Q: What does PET-OMat-S (machine-learned potential) give for Fe2CoPdB2 in Pma2 (remark: without LO-TO splitting)?
A: The highest zone-center phonon frequency is 489 cm⁻¹.

Q: What does AM05 give for Na2Mg3Te4 in P-43m (remark: without LO-TO splitting)?
A: The highest zone-center phonon frequency is 282 cm⁻¹.

Q: What does r²SCAN+rVV10 give for hafnium(IV) telluride in #164 (uniaxially strained by -3% along [1-100]) (remark: without LO-TO splitting)?
A: The highest zone-center phonon frequency is 185 cm⁻¹.

Q: What does GGA-PBE give for L12 Pt3Ti in #221 (remark: without LO-TO splitting)?
A: The highest zone-center phonon frequency is 166 cm⁻¹.

Q: What does PET-OMAD-S+D3(BJ) (machine-learned potential) give for CuPt-ordered In2PAs in R3m (+1.5% biaxial strain in the (0001) plane) (remark: without LO-TO splitting)?
A: The highest zone-center phonon frequency is 311 cm⁻¹.

Task: estimate the GGA-PBEsol result for TaHf2ScO8 in #82 (under biaxial strain of +3% in the (001) plane) (remark: without LO-TO splitting).
Answer: highest zone-center phonon frequency 769 cm⁻¹

Task: estimate the MACE-MPA-0 (machine-learned potential) result for Zn2CdSnO4 in #6 (remark: without LO-TO splitting).
Answer: highest zone-center phonon frequency 495 cm⁻¹

Q: What does GGA-PBE give for AlBN2 in #8 (under biaxial strain of -0.5% in the (001) plane) (remark: without LO-TO splitting)?
A: The highest zone-center phonon frequency is 1125 cm⁻¹.

Task: estimate the PET-OMAD-S (machine-learned potential) result for PbLi3 in #225 (remark: without LO-TO splitting).
Answer: highest zone-center phonon frequency 330 cm⁻¹

Task: estimate the EAM (force field) result for Fe8TaW3 in #156 (remark: without LO-TO splitting).
Answer: highest zone-center phonon frequency 443 cm⁻¹

Task: estimate the PBE+D3 result for Ga4P3As in P-4m2 (remark: without LO-TO splitting).
Answer: highest zone-center phonon frequency 372 cm⁻¹

Q: What does GGA-PBEsol give for AlGa3N4 in #38 (uniaxially strained by -1% along [010]) (remark: without LO-TO splitting)?
A: The highest zone-center phonon frequency is 702 cm⁻¹.